Simulation summary

* Ta<sub>8</sub>Ru (No. 139), (110) surface: r2SCAN+rVV10 γ<sub>surf</sub> 2.92 J m-2
* Zn<sub>3</sub>Te<sub>2</sub>Se (No. 44), (130) surface: r2SCAN γ<sub>surf</sub> 0.47 J m-2
* Ti<sub>3</sub>Al<sub>7</sub> (No. 12), (11-2) surface: r2SCAN γ<sub>surf</sub> 1.54 J m-2
* Ru<sub>5</sub>CuAl<sub>6</sub> (No. 71), (100) surface: RPBE γ<sub>surf</sub> 1.97 J m-2
* CuNiMnO<sub>4</sub> (No. 95), (103) surface: r2SCAN+U (remark: may be polar) γ<sub>surf</sub> 1.44 J m-2
* HfNb2Mo (Immm), (110) surface: r2SCAN γ<sub>surf</sub> 2.49 J m-2
* Ca<sub>2</sub>Sn<sub>2</sub>As<sub>3</sub>P (No. 5), (11-2) surface: r2SCAN+rVV10 (remark: perhaps lowered by a distortion) γ<sub>surf</sub> 0.67 J m-2
* C<sub>4</sub>P<sub>2</sub>F<sub>12</sub> (No. 2), (01-1) surface: r2SCAN+rVV10 γ<sub>surf</sub> 0.10 J m-2
* MnP-type IrSi (No. 62), (011) surface: r2SCAN γ<sub>surf</sub> 1.68 J m-2
* Sr<sub>2</sub>La<sub>8</sub>TiSi<sub>5</sub>O<sub>26</sub> (No. 1), (100) surface: r2SCAN γ<sub>surf</sub> 0.93 J m-2
* Be15InSn16P32 (P-4), (211) surface: r2SCAN γ<sub>surf</sub> 0.95 J m-2
* monoclinic Y<sub>2</sub>MoO<sub>6</sub>, (42-1) surface: r2SCAN γ<sub>surf</sub> 0.86 J m-2